Within a collision-limit estimate on ωB97M(2)//PBE0-D3(BJ), the gas-phase reaction BH2(OH) → BH(OH) + H (remark: not checked against measurements) is found to have a log10(k∞,max/s⁻¹) at 200 °C of -31.4, a log10(k∞,max/s⁻¹) at 300 °C of -23.0 and a log10(k∞,max/s⁻¹) at 400 °C of -17.1.
the gas-phase reaction HfCl3(SH) → HfCl3 + SH was studied in a collision-limit estimate on ωB97M(2)//PBE0-D3(BJ) (remark: not checked against measurements), where its log10(k∞,max/s⁻¹) at 200 °C equals -25.9, its log10(k∞,max/s⁻¹) at 300 °C equals -18.5 and its log10(k∞,max/s⁻¹) at 400 °C equals -13.2.